Simulation summary

At the HSE06 level, a neutral Ge vacancy defect (4-fold site) in IrGe<sub>2</sub> (C2/m) (36-atom cell, Ge-rich) (remark: doubtful: it includes the strain energy of another functional's geometry) shows a formation energy of 2.23 eV.
According to r²SCAN+SOC, a neutral Rh-on-Pd antisite in Sc4Rh2PdZn (R-3m) (32-atom cell, from the pure elements) (remark: doubtful: it includes the strain energy of another functional's geometry) has a formation energy of -0.35 eV.